Computed values

| Formula | Symmetry | System | Functional | Remark | Substitution energy E_sub [eV] |
|---|---|---|---|---|---|
| 2H-SnS2 | P-3m1 | Cl substituting for S, under +1.6% of biaxial strain in the (0001) plane, 1 in 18 | PBE+D3(BJ) | - | -0.3 |
| ordered Hf0.5Zr0.5N | P-6m2 | vanadium substitutional on zirconium, 1/9 substitution | TPSS | doubtful: it includes the strain energy of another functional's geometry | 2.2 |